| compound | symmetry | system | theory | remark | result |
|---|---|---|---|---|---|
| (2×2)-O_hcp/Ru(0001) at θ_O = 0.25 | - | F atom (bonded to S; one of 2 alike) of intact adsorbed SF4, coverage 0.99 per nm² | RPBE ΔSCF on r2SCAN+rVV10 geometries | not checked against measurements; at best metastable, as a reacted form is lower; a bond of the surface opens | EB(F 1s) plus adsorbate-free surface work function, minus EB of F bonded to S in gaseous SF4 (F–S 1.56 Å) -5.01 eV |
| m-hafnium dioxide | - | Hf-site Zr adjacent to O-site F, charge -1, on the O site with 3 Hf at 2.04 to 2.14 Å, atom: F with 2 Hf at 2.15 to 2.24 Å, 1 Zr at 2.26 Å and 6 O at 2.46 to 2.78 Å, part of the defect | PBEsol ΔSCF on r2SCAN geometries | such values missed their lab check, which had only other elements | F 1s core-level binding energy shift relative to substitutional F on the O site in charge state +1 -0.69 eV |
| clean Ir(111) surface | - | F atom (bonded to Ta; 4.4 Å above the adsorbate-free surface's top heavy atom) of intact adsorbed TaF5, coverage 0.98 per nm² | r2SCAN ΔSCF on r2SCAN+rVV10 geometries | not checked against measurements; a charge-transfer final state, so the main line may lie higher | ΔEB(F 1s) + Φ(adsorbate-free surface), relative to the average over 5 F bonded to Ta in gaseous TaF5 -3.42 eV; final-state (screening) part of the F 1s shift (relative to F bonded to Ta in gaseous TaF5, a mean over 5 such atoms, after adding the adsorbate-free surface's work function) -2.47 eV |
| hexagonal La2O3 with a bare (0001) surface | - | F atom (in C4F3; bonded to C; F-C 1.36 Å; one of 2 alike) of reacted hexafluorobutadiene (split into 3 × F (on La) and C4F3 (on La and O)), coverage 0.83 per nm² | HSE06 ΔSCF on r2SCAN+rVV10 geometries | not checked against measurements; other products may be lower; a little less sure, as it converged slowly | core-level F 1s binding-energy shift (relative to F bonded to C in gaseous C4F6, a weighted mean over 6 such atoms) -2.79 eV |
| bare (101) surface of anatase TiO2 | - | F atom (bonded to Mo; F-Mo 1.83 Å; one of 2 alike) of intact adsorbed MoF6, coverage 0.86 per nm² | HSE06 ΔSCF on r2SCAN+rVV10 geometries | not checked against measurements; at best metastable, as a reacted form is lower | F 1s BE shift (reference: F attached to Mo in MoF6 vapor) -2.39 eV |
| distorted form of the adsorbate-free c-TaN(100) surface | - | F atom (bonded to Ta of the surface; F-surface Ta 1.88 Å) of reacted hexafluorobutadiene (split into C4F2 (on N and Ta) and 4 × F (on Ta)), coverage 0.65 per nm² | r2SCAN ΔSCF on r2SCAN+rVV10 geometries | not checked against measurements; the thin slab distorts; the surface is metastable, as it has a lower form; the slab is probably too thin, so it may be 0.4 eV off; other products may be lower | EB(F 1s) plus adsorbate-free surface work function, minus EB of F bonded to C in gaseous C4F6 (F–C 1.31 Å) -6.85 eV; initial-state part of the F 1s shift (relative to F bonded to C in gaseous C4F6, F-C 1.31 Å, after adding the adsorbate-free surface's work function) -3.49 eV; final-state (screening) part of the F 1s shift (relative to F bonded to C in gaseous C4F6, F-C 1.31 Å, after adding the adsorbate-free surface's work function) -3.36 eV |
| TiN(111) with a complete NH monolayer at the would-be N positions | - | F atom (bonded to B; accepting an H bond from N; one of 3 alike) of intact adsorbed BF3, coverage 1.08 per nm² | RPBE ΔSCF on r2SCAN+rVV10 geometries | not checked against measurements; an idealized termination | ΔBE(F 1s) vs. F bonded to B in BF3(g) (adsorbate-free surface work function Φ added) -6.63 eV |
| bare Si0.5Ge0.5(100), with buckled dimers (p(2×2)) | - | F atom (bonded to Si of the surface) of reacted NF3 (split into FN (on Ge and Si), F (on Si) and F (on Ge)), coverage 0.82 per nm² | PBEsol ΔSCF on r2SCAN+rVV10 geometries | not checked against measurements; one random arrangement of the alloy; other products may be lower | F 1s BE shift (reference: F attached to N in NF3 vapor) -4.51 eV |
| HZO (HfZrO4) | Pc | Hf-site La adjacent to O-site F, polar orthorhombic phase, Hf and Zr in alternate (001) planes, charge 0, on the O site with 2 Hf at 2.04 to 2.13 Å and 1 Zr at 2.17 Å, atom: F with 1 Hf at 2.10 Å, 1 Zr at 2.26 Å, 1 La at 2.44 Å and 3 O at 2.57 to 2.71 Å, part of the defect | HSE06 ΔSCF on r2SCAN geometries | such values missed their lab check, which had only other elements | F 1s core-level binding energy shift relative to substitutional F on the O site in charge state +1 -0.17 eV |
| bare Al(111) | - | F atom (bonded to Al of the surface; one of 3 alike) of reacted SF6 (split into F3S (with no bond to the surface) and 3 × F (on Al)), coverage 0.91 per nm² | PBEsol ΔSCF on r2SCAN+rVV10 geometries | not checked against measurements; other products may be lower | ΔBE(F 1s) vs. F bonded to S in SF6(g) (adsorbate-free surface work function Φ added) -6.72 eV |
| hydroxylated wurtzite ZnO(10-10), with 3.0 terminal OH, 3.0 bridging OH and 3.0 H2O per nm² | - | F atom (in F6Mo; bonded to Mo, and to Zn of the surface; one of 3 alike) of reacted MoF6 (turned into F6MoO (with O from the slab, on Zn)), coverage 0.75 per nm² | r2SCAN ΔSCF on r2SCAN+rVV10 geometries | not checked against measurements; other products may be lower | F 1s BE shift (reference: F attached to Mo in MoF6 vapor) -4.15 eV; initial-state term of ΔEB(F 1s) relative to F attached to Mo in MoF6 gas -3.06 eV; final-state relaxation contribution to the F 1s chemical shift from fluorine bonded to molybdenum in the free MoF6 molecule -1.09 eV |
| α-quartz GeO2 | P3121 | F on O's site next to F on O's site, charge 0, atom: F with 1 Ge at 1.77 Å, part of the defect | PBEsol ΔSCF on r2SCAN geometries | such values missed their lab check, which had only other elements | F 1s core-level binding energy shift relative to substitutional F on the O site in charge state +1 -2.04 eV |
| NH2/NH3-terminated AlN(0001) (3:1, one adsorbate on each top Al atom) | - | F atom (in ClF, which has no bond to the surface; bonded to Cl) of reacted ClF3 (split into ClF2 (with no bond to the surface) and F (on H)), coverage 1.00 per nm² | HSE06 ΔSCF on r2SCAN+rVV10 geometries | not checked against measurements; the slab has an unscreened polarization field; other products may be lower; less sure, as electrons probably drifted into a level that the hole pulls down | F 1s BE shift from the 3-atom average of F bonded to Cl in gas-phase ClF3 -5.13 eV |
| hydroxylated MgO(111), with 13.1 bridging OH per nm² | - | F atom (in CF; bonded to C) of reacted CF2 (split into CHFO (with OH from the slab, with no bond to the surface) and F (on Mg)), coverage 1.09 per nm² | r2SCAN ΔSCF on r2SCAN+rVV10 geometries | not checked against measurements; other products may be lower; less sure, as electrons probably drifted into a level that the hole pulls down | F 1s BE shift (reference: F attached to C in CF2 vapor) -4.51 eV; final-state relaxation contribution to the F 1s chemical shift from fluorine bonded to carbon in the free CF2 molecule -1.44 eV |
| α-cristobalite SiO2(101) with 4.9 single silanols per nm² | - | F atom (in a molecule with no bond to the surface; bonded to C; one of 6 alike) of intact adsorbed hexafluoroacetylacetone (enol), coverage 0.61 per nm² | HSE06 ΔSCF on r2SCAN+rVV10 geometries | not checked against measurements | core-level F 1s binding-energy shift relative to F bonded to C in gaseous Hhfac, a mean over 6 such atoms 0.02 eV |